HSE gives Ca6ZrO8 in Fm-3m a 600 K lattice thermal conductivity (LTC) along a from the Peierls–Boltzmann equation using HSE06 of 3.52 W/m-K, a lattice thermal conductivity along the b axis at 600 K from the Boltzmann transport equation with HSE06 of 3.52 W/m-K, a component of the lattice thermal conductivity tensor along c at 600 K (DFT-HSE06, BTE) of 3.52 W/m-K, a phonon mean free path at which the normalized cumulative κL reaches 0.5 (BTE with HSE06, T = 600 K) of 21.7 nm, an isotopically pure mean κL at 600 K (HSE06, BTE) of 3.53 W/m-K and a Γ_4ph/Γ_total of heat-carrying modes (600 K, BTE, HSE06) of 9.0 %.